First-principles data

At the r2SCAN level, oxygen vacancy near the a-ZrO₂/a-Al₂O₃ interface (0.1 Å into the amorphous Al2O3 from interface 1, at a site bonded to 2 Al + 1 Zr) (remark: one site in one model; shallow levels aren't counted; includes a wider rearrangement of the stack; a lower structure may be missing) shows a preferred charge state for a Fermi level at the valence band top of amorphous ZrO₂ of 2 e and a q(EF = E_CBM), a-ZrO₂ of 0.00 e.

At the HSE06 level, an N vacancy with added O near the interface of Si3N4 on Si(001) (0.3 Å into the amorphous Si3N4 from interface 1) (remark: one site in one model; the defect moves or rebonds away from this site; its depth differs with its charge) shows a total spin magnetization in charge state +1 of 0.00 μ_B, an O–Si bond length, the shortest bond of the O atom, in charge state +1 of 1.648 Å and a q_IAO(O), charge state +1 of -0.90 e.

According to r²SCAN+rVV10, a tetragonal P4mm PbZr₀.₅Ti₀.₅O₃(001) ferroelectric capacitor with Al(001) electrodes under short-circuit boundary conditions (16 cation planes thick, ending in (Zr,Ti)O2 below and PbO above, ordered alloy, fcc Al strained to fit the film, abrupt single-domain model, polarized toward the top interface, planes counted from the interface that the polarization points away from) (remark: not checked against measurements; an electrode reconstructed) has a layer-resolved out-of-plane cation–anion polar shift (cation layer 1) of 0.48 Å, a layer-resolved out-of-plane cation–anion polar shift (cation layer 2) of 0.55 Å, a layer-resolved out-of-plane cation–anion polar shift (cation layer 3) of 0.40 Å, a layer-resolved out-of-plane cation–anion polar shift (cation layer 4) of 0.54 Å, a layer-resolved out-of-plane cation–anion polar shift (cation layer 5) of 0.39 Å and a layer-resolved out-of-plane cation–anion polar shift (cation layer 6) of 0.54 Å.

According to DD-PBE0 on HSE06 geometries, a Co substitutional on In in bixbyite indium oxide [Ia-3, cubic] (charge -1, spin 3/2, on the In site with 6 O at a mean 2.19 Å, about C2 symmetry, nucleus: O with 3 In at 2.11 to 2.19 Å and 1 Co at 2.21 Å, 2.21 Å from the atom with the most spin, mean of 2 alike) has an isotropic ¹⁷O hyperfine constant A_iso of -10.8 MHz, a uniaxial hyperfine constant b of the oxygen-17 nucleus (A∥ = a + 2b) of -2.16 MHz, a ¹⁷O quadrupole coupling constant of -1.58 MHz and a N↑ − N↓ in the atom's Voronoi cell of 0.034 electrons.